compound, space group, case, functional, remark, result
Mg3Zn18S9P2Te10, "Cm, monoclinic", near configuration, PBEsol, -, calculated largest eigenvalue gap in the neighborhood of the Fermi level 0.937 eV; calculated E_LUMO − E_HOMO 0.000 eV
Cu2Ni3Ge2, "R-3m, rhombohedral", "V_{Cu}[0] defect, 28-atom cell, μi = μi(pure element)", PBEsol, -, formation energy E_f 0.8 eV
Sr3RuC4, C2/m, "(010) surface, 9.4 Å film", MS-PBEl, doubtful: it includes the strain energy of another functional's geometry, surface energy per unit area 1.1 J m-2
AgZnVO4, "I-4, tetragonal", "(100) face, 12.6 Å thick", PBEsol+U, doubtful: it includes the strain energy of another functional's geometry, surface energy per unit area 0.6 J m-2
BaIr2Ga5, "C2/m, monoclinic", -, vdW-DF3-opt2, -, electronic DOS in a window of about ±0.4 eV centered on the Fermi energy 0.452 states/eV per atom
Rh2CoAl, "Fm-3m, cubic", "(110) face, 8.3 Å thick", rMS-RPBEl, -, calculated band gap 0.0 eV
Nb8V2Mo, "C2/m, monoclinic", "(110) face, 8.7 Å thick", r2SCAN, -, WF 3.9 eV
Cd5ZnS5Te, "P3m1, trigonal", "In_{Cd} defect (site 1 of 5), on 1 of 20 sublattice sites", PBEsol, -, substitution energy 0.9 eV
NbW4CrN6, "P-6m2, hexagonal", "Cr_{W}[0] defect (site 2 of 2), 48-atom cell, μi = μi(pure element)", PBEsol, not the ground state; doubtful, formation energy E_f -1.0 eV
Zr8OsRu, "P-1, triclinic", -, r2SCAN, -, average volume per atom 21 Å³ per atom
PbTiO3, C2/m, "(010) surface, 7.6 Å film", r2SCAN, -, surface energy per unit area 0.6 J m-2
BaSiS3, "C2/m, monoclinic", -, HSE06, -, onset energy of strong light absorption (abs. coeff. 10/μm) 4.630 eV; reflectivity at 589 nm 14.19 %; n at 589 nm 2.209; imaginary part of the refractive index at 589 nm 0.000; n at 193 nm 2.663; imaginary part of the refractive index at 193 nm 1.044